## CuI (No. 12)
r²SCAN+rVV10 results
total magnetic moment per atom: 0.00 μB per atom

## GaAl2C (No. 156)
DFT-r2SCAN results
current spin polarization (I_maj − I_min)/(I_maj + I_min): 0.00 %
lowest intraband plasma frequency over all polarization directions: 1.25 eV
largest principal value of the plasma frequency tensor: 6.01 eV
ρ × λ: 17.9 10⁻¹⁶ Ω m²
(ρλ)_min (best transport axis): 12.8 10⁻¹⁶ Ω m²
ρ_0λ along the worst transport axis: 91.0 10⁻¹⁶ Ω m²